Crystal & Symmetry & Method & Remark & Energy of mixing ΔE$_{mix}$ (reference states: WS$_{2}$ and WTe$_{2}$, both in space group P63/mmc) [meV/atom] \\
\hline
W$_{4}$Te$_{5}$S$_{3}$ & Cm & HSE06 & doubtful: it includes the strain energy of another functional's geometry & 32.61 \\